Calculated properties

Formula & Symmetry & System & Functional & Calculated band-gap energy [eV] & measured \\
\hline
Al2 In1 N3 & #156 & +2.25% biaxial strain in the (10-10) plane, other dimensions held & r²SCAN & 1.21 & - \\
gallium(III) chloride & #148 & at 3 GPa & HSE06+D3(BJ) & 5.27 & - \\
Au1 Fe2 Ni3 & #123 & - & rev-vdW-DF2 & 0.00 & - \\
Al1 As2 Ga1 O8 & #119 & - & HLE17 & 2.62 & - \\
B1 calcium selenide & - & - & GW (G0W0@r2SCAN) & 3.86 & band gap 3.85 eV (NaCl type, single crystal, 2 K, indirect, X conduction band to Γ valence band) \\
Zn2Hg4Se5Te & P3m1 & +1% biaxial strain in the (10-10) plane & HSE06 & 0.00 & - \\
C2 Ge1 Sn1 Y6 & #225 & - & PBEsol & 0.00 & - \\
Ca2 Mg1 Se3 & #164 & - & evGW0@r2SCAN & 4.15 & - \\